Calculated properties

[DFT (PBEsol)] UO₃ (space group P6/mmm): frequency of the lowest Γ-point optical mode (negative values denote imaginary frequencies) = -288.1 cm^-1, energy at which optical absorption first reaches 10 per micrometre = 1.740 eV, power reflection coefficient at 589 nm = 38.36 %, n(589 nm) = 3.952, imaginary part of the refractive index at 589 nm = 1.059, n(193 nm) = 1.401
[PET-OMat-S (machine-learned potential)] Au2Bi3 (space group P63/mmc): frequency of the lowest Γ-point optical mode (negative values denote imaginary frequencies) = 24.05 cm^-1
[MACE-MPA-0 (machine-learned potential)] ordered Hf₀.₅Ti₀.₅VSi₂ (space group Pmmm): frequency of the lowest Γ-point optical mode (negative values denote imaginary frequencies) = 44.30 cm^-1
[r2SCAN+D3(BJ)] C₃₀H₃₆Br₂N₂O₄ (space group P1̄), at 1 gigapascals: frequency of the lowest Γ-point optical mode (negative values denote imaginary frequencies) = 35.04 cm^-1